Calculated properties

Task: estimate the r²SCAN with HSE06 band edges result for C on Si's site in diamond cubic Si (space group Fd-3m).
Answer: only stable charge state 0.00 e

Q: What does r²SCAN with HSE06 band edges give for In on Al's site in zinc-blende AlP (space group F-43m)?
A: The only stable charge state is 0.00 e.

Task: estimate the r²SCAN with HSE06 band edges result for Sn on Ge's site in diamond-cubic Ge (space group Fd-3m) (remark: this method missed its lab check).
Answer: only stable charge state 0.00 e

Q: What does DD-RSH-CAM give for the B$_{\mathrm{Al}}$ defect in zinc-blende AlSb?
A: The only stable charge state is 0.00 e.

Q: What does HSE give for the Gd$_{\mathrm{Ga}}$ defect in wurtzite GaN (space group P6$_3$mc, No. 186)?
A: The only stable charge state is 0.00 e.

Q: What does HSE give for the Pb$_{\mathrm{Sn}}$ defect in rutile SnO$_2$ (space group P4$_2$/mnm, No. 136) (remark: a further charge may be stable)?
A: The only stable charge state is 0.00 e.

Task: estimate the HSE result for the Ar$_{\mathrm{i}}$ defect in zinc-blende InP (remark: a lower state may be missing; this method missed its lab check).
Answer: only stable charge state 0.00 e

Task: estimate the r²SCAN with HSE06 band edges result for the Si$_{\mathrm{C}}$ defect in cubic diamond (C).
Answer: only stable charge state 0.00 e

Q: What does DD-RSH-CAM give for the In$_{\mathrm{Al}}$ defect in zinc-blende AlAs?
A: The only stable charge state is 0.00 e.

Task: estimate the HSE result for the Hf$_{\mathrm{Si}}$ defect in tetragonal ordered Ge$_{0.25}$Si$_{0.75}$ (space group P$\bar{4}$m2, No. 115) (at the 2g position of the ordered alloy, a site surrounded by 2 Si and 2 Ge atoms at 2.38 Å on average) (remark: this method missed its lab check).
Answer: only stable charge state 0.00 e

Task: estimate the DD-RSH-CAM result for the O$_{\mathrm{i}}$ defect in cubic ordered In$_{0.75}$Al$_{0.25}$As (space group P$\bar{4}$3m, No. 215) (alloy with an ordered atomic arrangement) (remark: a lower state may be missing; this method missed its lab check).
Answer: only stable charge state 0.00 e

Q: What does DD-RSH-CAM give for the Gd$_{\mathrm{Al}}$ defect in CuAu-ordered Ga$_{0.5}$Al$_{0.5}$As (space group P$\bar{4}$m2, No. 115) (alloy with an ordered atomic arrangement)?
A: The only stable charge state is 0.00 e.

Task: estimate the DD-RSH-CAM result for the S$_{\mathrm{Te}}$ defect in zinc-blende ZnTe.
Answer: only stable charge state 0.00 e

Task: estimate the DD-RSH-CAM result for the Sb$_{\mathrm{P}}$ defect in cubic ordered InAs$_{0.25}$P$_{0.75}$ (space group P$\bar{4}$3m, No. 215) (alloy with an ordered atomic arrangement).
Answer: only stable charge state 0.00 e

Task: estimate the r²SCAN with HSE06 band edges result for the K$_{\mathrm{i}}$ defect in sinoite (Si$_2$ON$_2$) (remark: a lower state may be missing; the carriers may be the host's own; a further charge may be stable).
Answer: only stable charge state 1 e

Q: What does HSE give for As on P's site in zinc-blende BP (space group F-43m)?
A: The only stable charge state is 0.00 e.

Task: estimate the HSE result for interstitial Pd in alpha-SnO (space group P4/nmm) (remark: a lower state may be missing; a further charge may be stable; this method missed its lab check).
Answer: only stable charge state 0.00 e

Task: estimate the r²SCAN+rVV10 with HSE06 band edges result for the Fe$_{\mathrm{In}}$ defect in InSb-I (remark: a further charge may be stable; this method missed its lab check).
Answer: only stable charge state 0.00 e

Task: estimate the DD-RSH-CAM result for the W$_{\mathrm{Mo}}$ defect in rhombohedral MoS$_2$ (remark: a further charge may be stable).
Answer: only stable charge state 0.00 e

Task: estimate the r²SCAN+rVV10 with HSE06 band edges result for the N$_{\mathrm{As}}$ defect in zinc-blende InAs (remark: this method missed its lab check).
Answer: only stable charge state 0.00 e

Q: What does r²SCAN+rVV10 with HSE06 band edges give for the Zr$_{\mathrm{Hf}}$ defect in 1T-HfS$_2$ (space group P$\bar{3}$m1, No. 164)?
A: The only stable charge state is 0.00 e.

Task: estimate the DD-RSH-CAM result for the C$_{\mathrm{Si}}$ defect in zinc-blende Ge$_{0.5}$Si$_{0.5}$.
Answer: only stable charge state 0.00 e

Q: What does DD-RSH-CAM give for the Ar$_{\mathrm{i}}$ defect in 2H-WS$_2$ (space group P6$_3$/mmc, No. 194) (remark: a lower state may be missing; this method missed its lab check)?
A: The only stable charge state is 0.00 e.

Task: estimate the DD-RSH-CAM result for the Zn$_{\mathrm{Cd}}$ defect in wurtzite CdSe.
Answer: only stable charge state 0.00 e

Task: estimate the DD-RSH-CAM result for the Na$_{\mathrm{i}}$ defect in monoclinic As$_2$Se$_3$ (remark: the carriers may be the host's own; a lower state may be missing; a further charge may be stable; this method missed its lab check).
Answer: only stable charge state 1 e

Q: What does DD-RSH-CAM give for the W$_{\mathrm{Mo}}$ defect in α-MoTe$_2$ (remark: a further charge may be stable)?
A: The only stable charge state is 0.00 e.

Task: estimate the HSE result for the Sb$_{\mathrm{Ta}}$ defect in anosovite-type Ta$_3$N$_5$ (site 8f (6 × N, mean bond length 2.09 Å)).
Answer: only stable charge state 0.00 e

Q: What does DD-RSH-CAM give for the Pb$_{\mathrm{Sr}}$ defect in cubic SrTiO$_3$ (space group Pm$\bar{3}$m, No. 221) (remark: a further charge may be stable)?
A: The only stable charge state is 0.00 e.

Task: estimate the r²SCAN with HSE06 band edges result for the Pb$_{\mathrm{Sn}}$ defect in inverse spinel Zn$_2$SnO$_4$ (space group P4$_1$22, No. 91).
Answer: only stable charge state 0.00 e

Q: What does r²SCAN with HSE06 band edges give for the Hf$_{\mathrm{Ti}}$ defect in tetragonal PbTiO$_3$?
A: The only stable charge state is 0.00 e.

Task: estimate the r²SCAN with HSE06 band edges result for the Si$_{\mathrm{Ge}}$ defect in α-quartz GeO$_2$ (space group P3$_1$21, No. 152).
Answer: only stable charge state 0.00 e

Q: What does HSE give for the N$_{\mathrm{As}}$ defect in zinc-blende GaAs (space group F$\bar{4}$3m, No. 216)?
A: The only stable charge state is 0.00 e.